CH$_{3}$CH* ⟶ CH$_{2}$CH* + H* at the Si-terminated (011) facet of IrSi (lattice constants b < a < c); optB88-vdW//rev-vdW-DF2 (remark: the same calculation in rev-vdW-DF2 missed its lab check); activation barrier from the adsorbed reactant: 1.02 eV
the reaction AlCl* → Al* + Cl* on Al-terminated Al3Ti(110); harmonic transition-state theory on rev-vdW-DF2 (remark: this method missed its lab check on barriers); log10 of the forward rate constant in s⁻¹ (200 °C): 5.3; log10 of the forward rate constant in s⁻¹ (300 °C): 6.5; log10 of the forward rate constant in s⁻¹ (400 °C): 7.4; log10 of the backward rate constant in s⁻¹ (300 °C, per site at unit coverages): 9.2; log10 of the reaction probability per collision from the gas (300 °C): 0.0
amorphous HfO$_{2}$ surface with an OH density of 6.7 nm⁻², reaction [C6H6N]* + Ru(tmm)(CO)3 → [C6H6N]Ru(tmm)(CO)2* + CO (Ru(tmm)(CO)3 = tricarbonyl(trimethylenemethane)ruthenium) at a full inhibitor layer of aniline (bound by aniline + OH* → C6H6N* + H2O; 4.2 per nm²), 1.19 nm² cell; ωB97M-V//r²SCAN+rVV10 (remark: not checked against measurements; from a constrained structure, not a true saddle; one patch of a glass that a learned potential made); transition-state energy (relative to the separated reactants): 3.69 eV; activation barrier (from the adsorbed state): 4.22 eV
indium gallium oxide (amorphous, 1 In per 2 Ga), O atom (bonded to 3 Ga at 1.84 to 2.08 Å), defect-free, quenched sample 2; r2SCAN meta-GGA (remark: such values missed their lab check; a learned potential made the glass); quadrupole coupling C_Q of ¹⁷O: 5.63 MHz; field-gradient asymmetry η: 0.66